Computed values

Formula & Symmetry & System & Method & Remark & Result \\
\hline
Cu2O & Pn-3m & interstitial H & DFT-HSE06 & - & net spin moment (charge +1) 0 μB; net spin moment (charge 0) 1 μB \\
lithium magnesium silicide (Li$_2$MgSi) & No. 215 & Tb substituting for Li ($\mathrm{Tb_{Li}}$), Wyckoff position 4e at (0.23, 0.23, 0.23) & r²SCAN with HSE06 band edges & further charges may be stable & unpaired electrons outside 4f shells (charge +2) 0.00; unpaired electrons outside 4f shells (charge +1) 1 \\
calcium copper nitride (CaCuN) & No. 131 & Ho substituting for Ca ($\mathrm{Ho_{Ca}}$), growth conditions most conducive to defect formation & r²SCAN with HSE06 band edges & further charges may be stable & formation energy with Fermi level in mid gap 0.50 eV \\
zirconium tin selenide (Zr$_3$Sn$_2$Se$_8$) & No. 12 & Nb substituting for Zr ($\mathrm{Nb_{Zr}}$), Wyckoff site 4h, x = 0, y = 0.26, z = 0.5, growth conditions giving the lowest defect formation energy & r²SCAN+rVV10 with HSE06 band edges & - & formation energy with Fermi level in mid gap 0.57 eV \\
hexagonal GaInO$_3$ & No. 194 & H at an interstitial site ($\mathrm{H_{i}}$), growth conditions most conducive to defect formation & r²SCAN with HSE06 band edges & - & formation energy with Fermi level in mid gap 0.02 eV \\
strontium phosphide (Sr$_2$P) & No. 164 & - & r²SCAN+rVV10 & - & layer thickness between outermost nuclei 3.15 Å; layer strain when freed 0.0 %; layer spacing in the crystal 7.48 Å; shortest contact between layers 5.05 Å \\
β-hafnium molybdate & No. 15 & Hf-site vacancy ($\mathrm{V_{Hf}}$) & DFT-HSE06 & - & transition level above valence band (+1/0) 1.50 eV; transition level below conduction band (+1/0) 2.88 eV; transition level above valence band (0/-1) 1.79 eV; transition level below conduction band (0/-1) 2.58 eV; transition level above valence band (-1/-4) 2.27 eV; transition level below conduction band (-1/-4) 2.11 eV \\
barium magnesium iron hydride (BaMg$_2$FeH$_8$) & No. 164 & (10$\bar{1}$1)-oriented surface, outermost layer a half-occupied layer of Ba, subsurface 2 H, from the bulk band edges & DFT-HSE06 & - & ionization potential 3.9 eV \\
CuSbSe$_2$ (copper antimony diselenide) & No. 62 & - & DFT-HSE06 & - & calculated layer band gap 0.85 eV \\
ScPt2Si & Cmcm & (130) surface, ending in Si over Sc & DFT-r2SCAN & - & surface energy 1.6 J/m² \\
frohbergite (iron ditelluride) & - & N substituting for Te ($\mathrm{N_{Te}}$), growth conditions most conducive to defect formation & r²SCAN with HSE06 band edges & - & formation energy with Fermi level in mid gap 4.27 eV \\
Cu$_2$MnSe$_4$Si (110) & No. 31 & outermost layer MnSe, subsurface CuSe, from the bulk band edges & DFT-r2SCAN & - & electron affinity 3.9 eV \\
B$_2$K$_2$O$_6$Zr & No. 166 & K on the Zr site ($\mathrm{K_{Zr}}$) & r²SCAN with HSE06 band edges & further charges may be stable & transition level above valence band (-2/-3) 2.34 eV; transition level below conduction band (-2/-3) 2.96 eV \\
sulvanite Cu$_3$S$_4$V & - & S self-interstitial ($\mathrm{S_{i}}$) & r²SCAN with HSE06 band edges & - & zero phonon line (hole capture at charge -1) 1.64 eV; relaxation energy (hole capture at charge -1) 0.11 eV; mean phonon energy (hole capture at charge -1) 38 meV; lower bound on the Huang Rhys factor (hole capture at charge -1) 2.8; classical barrier to nonradiative capture (hole capture at charge -1) 5.58 eV; emission peak if radiative (hole capture at charge -1) 1.53 eV \\
intermetallic TiFe$_6$Al$_6$ (010) & No. 71 & outermost layer TiAl$_4$, subsurface Al and, on the other side, outermost layer Al, subsurface 6 Fe & DFT-r2SCAN & - & mean surface energy 2.05 J/m²; mean tensile surface stress averaged over directions 1.7 N/m \\
holmium osmium silicide (HoOs$_2$Si$_2$) & No. 139 & (001)-oriented surface, outermost layer Ho, subsurface Si & DFT-r2SCAN & - & work function 2.6 eV \\
Ca6Cu2Sn7 & C2/m & (201) surface, ending in half a plane of Sn over Ca & DFT-r2SCAN & - & outer atoms move out from slab middle (Sn) -0.23 Å \\
2H-tungsten diselenide & - & tungsten–selenium divacancy ($\mathrm{V_{W}}$–$\mathrm{V_{Se}}$) & DFT-HSE06 & a lower state of v_Se–v_W(-1) may be missing & net spin moment (charge -1) 1 μB \\
CaF$_2$ (calcium fluoride) & No. 62 & O substituting for F ($\mathrm{O_{F}}$), Wyckoff site 4c, atomic coordinates 0.48, 0.25, 0.84 & r²SCAN with HSE06 band edges & - & unpaired electrons (charge +2) 1; unpaired electrons (charge +1) 0.00; unpaired electrons (charge 0) 1; unpaired electrons (charge -1) 0.00 \\
BaGeF$_6$ (barium hexafluorogermanate) & No. 148 & (10$\bar{1}$0)-oriented surface, outermost layer F, subsurface F and F, from the bulk band edges & DFT-r2SCAN & - & electron affinity 2.5 eV \\
Rb2TeSe2 & Cmc21 & (010) surface, ending in Rb over Rb and 2 Se & r²SCAN+rVV10 & - & outer atoms move out from slab middle (Rb) -0.20 Å \\
magnesium hafnium nitride (MgHfN$_2$) & No. 141 & (101)-oriented surface, outermost layer MgN, subsurface HfN & DFT-r2SCAN & - & calculated gap at face 1.19 eV \\
Ruddlesden-Popper Al$_2$La$_2$O$_7$Sr (101) & - & outermost layer a half-occupied layer of Sr, subsurface O, from the bulk band edges & DFT-r2SCAN & - & electron affinity 0.5 eV \\
HfV2O7 & Pa-3 & Al on Hf's site & r²SCAN with HSE06 band edges & further charges may be stable & emission width at 300 K (electron capture at charge 0) 0.64 eV \\